r²SCAN+rVV10 run on B1 NaI(110)/tetragonal CuGaSe2(110) finished: ideal work of separation = 0.293 J/m^2, smallest cross-interface atomic separation = 2.77 Å, dipole-induced potential shift at the interface = -1.14 eV
r²SCAN+rVV10 run on body-centered tetragonal In(101)/rhombohedral B13C2(0001) finished: ideal work of separation = 2.01 J/m^2, smallest cross-interface atomic separation = 2.43 Å, work function of the film minus that of the substrate = -1.30 eV
r²SCAN+rVV10 run on rhombohedral NaInS2(10-11)/InSe(0001) [P-6m2] finished: ideal work of separation = 0.247 J/m^2, smallest cross-interface atomic separation = 2.87 Å, dipole-induced potential shift at the interface = -0.302 eV
r²SCAN+rVV10 run on Pt(111) on a Sr-terminated SrHfO3(101) substrate (remark: this method failed a lab check: a work of adhesion's change between two substrates) finished: ideal work of separation = 1.23 J/m^2, work of adhesion W_ad (at most 2γ_metal) = 1.23 J/m^2, equilibrium wetting angle θ_eq = 114 °
r²SCAN+rVV10 run on rutile IrO2(100)/pyrochlore La2Zr2O7(110) (remark: this method failed a lab check: work of separation) finished: ideal work of separation = 1.22 J/m^2
r²SCAN+rVV10 run on tetragonal Ga2AsP(100) [zincblende (110)]/cubic MgTe2(110) finished: ideal work of separation = 0.758 J/m^2, smallest cross-interface atomic separation = 2.48 Å, dipole-induced potential shift at the interface = 0.667 eV
r²SCAN+rVV10 run on Cmcm La3TaO7(100) on R-3m NaInSe2(01-12) finished: ideal work of separation = 0.348 J/m^2, smallest cross-interface atomic separation = 3.45 Å, dipole-induced potential shift at the interface = -1.68 eV
r²SCAN+rVV10 run on hexagonal MoSe2(0001)/4H-CdBr2(0001) [4H polytype] finished: ideal work of separation = 0.223 J/m^2, smallest cross-interface atomic separation = 3.62 Å, dipole-induced potential shift at the interface = 0.0553 eV